With r2SCAN+rVV10, we obtain for LaBa2GeS5 (Cmc21) a states at the Fermi level of 0.039 per eV per atom.
Calculations on NiTaTi (Fmmm) with r2SCAN yield a states at the Fermi level of 1.00 per eV per atom.
With r2SCAN, we obtain for SnLaOS2 (P4/nmm) a states at the Fermi level of 0.22 per eV per atom.
Calculations on In6CuRh5 (P2/m) with r2SCAN yield a states at the Fermi level of 0.40 per eV per atom.